Computed values

Within a learned potential, quasi-harmonic to first order, on a structure that the potential relaxed and DFT didn't, Sc2ZrS5 (C2/m) is found to have a Grüneisen parameter γ at 300 K (MLIP) of 0.91 and an α$_{V}$ K$_{T}$ (300 K, ML potential) of 1.55 MPa/K.